Simulation summary

When an As-on-Se antisite defect in ZnInAsSe (R3m, rhombohedral) is calculated with a hydrogen-like model (on r2SCAN+rVV10's band mass) (remark: a hydrogen-like estimate), the acceptor level position above Ev is 0.04 eV and the depth of the defect's deepest level from the nearer band edge is 0.04 eV.
We ran r2SCAN on the (0001) surface of chromium gallium carbide (Cr2GaC) (P6_3/mmc, hexagonal) and found that its specific surface energy is 2.07 J/m2.
When ordered Sb2Te1.5Se1.5 (Cm, monoclinic) is calculated with optB86b-vdW, the net spin moment is 0.00 μ_B/atom.
When titanium disulfide (TiS2) (R-3m, rhombohedral) is calculated with r2SCAN+rVV10, the net spin moment is 0.00 μ_B/atom.
We ran r2SCAN on ilmenite-type potassium metaantimonate and found that its enthalpy of formation is -1.78 eV atom⁻¹.
When the (111) surface of MgC20N2F28 (P-1, triclinic) is calculated with r2SCAN+rVV10, the specific surface energy is 0.11 J/m2.
We ran r2SCAN on the (112) surface of YScO3 (Pnma) and found that its ionization potential is 6.41 eV.
We ran r2SCAN on the (331) surface of β1-Cu3Al (Fm-3m, cubic) and found that its WF is 4.61 eV.